DFT results

Formula, Symmetry, Theory, Density of states at the Fermi energy [per eV per atom]
InIr₄Si₃Y₂, "P4̄m2, No. 115", r2SCAN, 0.57
La3YAu4, P4/mmm, r2SCAN, 0.74
AlMg₅Y₆, "Cmmm, No. 65", r2SCAN, 0.98
YbIrSi, Pnma, r2SCAN, 1.54
Ag₁₄MgSb, "Amm2, No. 38", r2SCAN, 0.25
D022 NbPd3, I4/mmm, r2SCAN, 0.46
Ni₂Tb₂Zn, "Immm, No. 71", r2SCAN, 0.57
Ag₂F₉HgRb₃, "P3̄m1, No. 164", r2SCAN, 0.093
HfRu₅Ta₄, "P4/mmm, No. 123", r2SCAN, 0.68
As₃Ca₂GeRh₄, "P4̄m2, No. 115", r2SCAN, 0.40
Co₂Y₄Zn₃, "P2/m, No. 10", r2SCAN, 0.60
Ta4W, I4/m, r2SCAN, 1.01